Calculated properties

Ruddlesden-Popper strontium orthotitanate (I4/mmm), electrons in the conduction band; HSE06+SOC; absolute Seebeck coefficient S(T = 900 K) at doping level N = 1e+18 cm⁻³ -634 μV K⁻¹; absolute Seebeck coefficient S(T = 900 K) at doping level N = 1e+19 cm⁻³ -436 μV K⁻¹; absolute Seebeck coefficient S(T = 900 K) at doping level N = 1e+20 cm⁻³ -238 μV K⁻¹; absolute Seebeck coefficient S(T = 900 K) at doping level N = 1e+21 cm⁻³ -61 μV K⁻¹
ordered GeTe0.5Se0.5 (R3m), electrons in the conduction band; r2SCAN+SOC (remark: The undoped crystal's own electrons and holes change the coefficient by 10 μV/K or more up to 10¹⁸ per cm³ at 300 K, up to 10¹⁹ at 600 K and up to 10²⁰ at 900 K, and the second set's often at heavier doping and lower temperature too. Those values hang on the gap, and on giving electrons and holes the same relaxation time. r2SCAN usually makes a gap too narrow. HSE06 gives these bands a gap of 0.30 eV); absolute Seebeck coefficient S(T = 900 K) at doping level N = 1e+18 cm⁻³ -92 μV K⁻¹; absolute Seebeck coefficient S(T = 900 K) at doping level N = 1e+19 cm⁻³ -120 μV K⁻¹; absolute Seebeck coefficient S(T = 900 K) at doping level N = 1e+20 cm⁻³ -202 μV K⁻¹; absolute Seebeck coefficient S(T = 900 K) at doping level N = 1e+21 cm⁻³ -95 μV K⁻¹
Al(SO4)F (C2/c), electrons in the conduction band; r2SCAN+SOC; absolute Seebeck coefficient S(T = 900 K) at doping level N = 1e+18 cm⁻³ -556 μV K⁻¹; absolute Seebeck coefficient S(T = 900 K) at doping level N = 1e+19 cm⁻³ -359 μV K⁻¹; absolute Seebeck coefficient S(T = 900 K) at doping level N = 1e+20 cm⁻³ -174 μV K⁻¹
calcium ferrite-type strontium indate, electrons in the conduction band; HSE06+SOC; absolute Seebeck coefficient S(T = 900 K) at doping level N = 1e+18 cm⁻³ -471 μV K⁻¹; absolute Seebeck coefficient S(T = 900 K) at doping level N = 1e+19 cm⁻³ -277 μV K⁻¹; absolute Seebeck coefficient S(T = 900 K) at doping level N = 1e+20 cm⁻³ -110 μV K⁻¹
Ba2CaTeO6 (Fm-3m), p-type conduction; HSE06+SOC; absolute Seebeck coefficient S(T = 900 K) at doping level N = 1e+18 cm⁻³ 852 μV K⁻¹; absolute Seebeck coefficient S(T = 900 K) at doping level N = 1e+19 cm⁻³ 653 μV K⁻¹; absolute Seebeck coefficient S(T = 900 K) at doping level N = 1e+20 cm⁻³ 455 μV K⁻¹; absolute Seebeck coefficient S(T = 900 K) at doping level N = 1e+21 cm⁻³ 257 μV K⁻¹
ordered Ba0.5Sr0.5SeO4 (R-3), electrons in the conduction band; HSE06+SOC; absolute Seebeck coefficient S(T = 900 K) at doping level N = 1e+18 cm⁻³ -552 μV K⁻¹; absolute Seebeck coefficient S(T = 900 K) at doping level N = 1e+19 cm⁻³ -355 μV K⁻¹; absolute Seebeck coefficient S(T = 900 K) at doping level N = 1e+20 cm⁻³ -171 μV K⁻¹
CuP3O8 (C2/m), electrons in the conduction band; HSE06+SOC; absolute Seebeck coefficient S(T = 900 K) at doping level N = 1e+18 cm⁻³ -602 μV K⁻¹; absolute Seebeck coefficient S(T = 900 K) at doping level N = 1e+19 cm⁻³ -405 μV K⁻¹; absolute Seebeck coefficient S(T = 900 K) at doping level N = 1e+20 cm⁻³ -220 μV K⁻¹; absolute Seebeck coefficient S(T = 900 K) at doping level N = 1e+21 cm⁻³ -100 μV K⁻¹
stannite Cu2BeSnS4, electrons in the conduction band; HSE06+SOC; absolute Seebeck coefficient S(T = 900 K) at doping level N = 1e+18 cm⁻³ -567 μV K⁻¹; absolute Seebeck coefficient S(T = 900 K) at doping level N = 1e+19 cm⁻³ -377 μV K⁻¹; absolute Seebeck coefficient S(T = 900 K) at doping level N = 1e+20 cm⁻³ -214 μV K⁻¹; absolute Seebeck coefficient S(T = 900 K) at doping level N = 1e+21 cm⁻³ -86 μV K⁻¹
Ca2Ti3O8 (C2/m), holes; HSE06+SOC; absolute Seebeck coefficient S(T = 900 K) at doping level N = 1e+18 cm⁻³ 833 μV K⁻¹; absolute Seebeck coefficient S(T = 900 K) at doping level N = 1e+19 cm⁻³ 635 μV K⁻¹; absolute Seebeck coefficient S(T = 900 K) at doping level N = 1e+20 cm⁻³ 436 μV K⁻¹; absolute Seebeck coefficient S(T = 900 K) at doping level N = 1e+21 cm⁻³ 240 μV K⁻¹
Cu2GeO3 (Cc), p-type conduction; r2SCAN+SOC (remark: The undoped crystal's own electrons and holes change the coefficient by 10 μV/K or more up to 10¹⁸ per cm³ at 300 K, up to 10²⁰ at 600 K and up to 10²¹ at 900 K, and the second set's often at heavier doping and lower temperature too. Those values, of which some even have their sign reversed, hang on the gap, and on giving electrons and holes the same relaxation time. r2SCAN usually makes a gap too narrow. HSE06 gives these bands a gap of 1.53 eV); absolute Seebeck coefficient S(T = 900 K) at doping level N = 1e+18 cm⁻³ -199 μV K⁻¹; absolute Seebeck coefficient S(T = 900 K) at doping level N = 1e+19 cm⁻³ -197 μV K⁻¹; absolute Seebeck coefficient S(T = 900 K) at doping level N = 1e+20 cm⁻³ -115 μV K⁻¹; absolute Seebeck coefficient S(T = 900 K) at doping level N = 1e+21 cm⁻³ 202 μV K⁻¹
YAgCr2O8 (I-4), electrons in the conduction band; r2SCAN+SOC (remark: The undoped crystal's own electrons and holes change the coefficient by 10 μV/K or more up to 10¹⁸ per cm³ at 900 K, and the second set's often at heavier doping and lower temperature too. Those values hang on the gap, and on giving electrons and holes the same relaxation time. r2SCAN usually makes a gap too narrow. HSE06 gives these bands a gap of 2.37 eV); absolute Seebeck coefficient S(T = 900 K) at doping level N = 1e+18 cm⁻³ -701 μV K⁻¹; absolute Seebeck coefficient S(T = 900 K) at doping level N = 1e+19 cm⁻³ -521 μV K⁻¹; absolute Seebeck coefficient S(T = 900 K) at doping level N = 1e+20 cm⁻³ -324 μV K⁻¹; absolute Seebeck coefficient S(T = 900 K) at doping level N = 1e+21 cm⁻³ -138 μV K⁻¹
ordered Ga0.5Al0.5Sb0.5As0.5 (R3m), p-type conduction; r2SCAN+SOC (remark: The undoped crystal's own electrons and holes change the coefficient by 10 μV/K or more up to 10¹⁹ per cm³ at 300 K, up to 10¹⁹ at 600 K and up to 10²⁰ at 900 K, and the second set's often at heavier doping and lower temperature too. Those values, of which some even have their sign reversed, hang on the gap, and on giving electrons and holes the same relaxation time. r2SCAN usually makes a gap too narrow. HSE06 gives these bands a gap of 0.04 eV); absolute Seebeck coefficient S(T = 900 K) at doping level N = 1e+18 cm⁻³ -34 μV K⁻¹; absolute Seebeck coefficient S(T = 900 K) at doping level N = 1e+19 cm⁻³ -2 μV K⁻¹; absolute Seebeck coefficient S(T = 900 K) at doping level N = 1e+20 cm⁻³ 145 μV K⁻¹; absolute Seebeck coefficient S(T = 900 K) at doping level N = 1e+21 cm⁻³ 81 μV K⁻¹
KBe2(BO3)F2 (potassium beryllium fluoroborate) (R-3c), electrons in the conduction band; r2SCAN+SOC; absolute Seebeck coefficient S(T = 900 K) at doping level N = 1e+18 cm⁻³ -571 μV K⁻¹; absolute Seebeck coefficient S(T = 900 K) at doping level N = 1e+19 cm⁻³ -374 μV K⁻¹; absolute Seebeck coefficient S(T = 900 K) at doping level N = 1e+20 cm⁻³ -187 μV K⁻¹
Tl2SnO3 (Pnma), electrons in the conduction band; r2SCAN+SOC; absolute Seebeck coefficient S(T = 900 K) at doping level N = 1e+18 cm⁻³ -629 μV K⁻¹; absolute Seebeck coefficient S(T = 900 K) at doping level N = 1e+19 cm⁻³ -434 μV K⁻¹; absolute Seebeck coefficient S(T = 900 K) at doping level N = 1e+20 cm⁻³ -261 μV K⁻¹; absolute Seebeck coefficient S(T = 900 K) at doping level N = 1e+21 cm⁻³ -108 μV K⁻¹
Hg3BeTe4 (P-43m), electrons; HSE06+SOC; absolute Seebeck coefficient S(T = 900 K) at doping level N = 1e+18 cm⁻³ -287 μV K⁻¹; absolute Seebeck coefficient S(T = 900 K) at doping level N = 1e+19 cm⁻³ -144 μV K⁻¹
La3Ga5SiO14 (P3), electrons; r2SCAN+SOC; absolute Seebeck coefficient S(T = 900 K) at doping level N = 1e+18 cm⁻³ -532 μV K⁻¹; absolute Seebeck coefficient S(T = 900 K) at doping level N = 1e+19 cm⁻³ -335 μV K⁻¹; absolute Seebeck coefficient S(T = 900 K) at doping level N = 1e+20 cm⁻³ -154 μV K⁻¹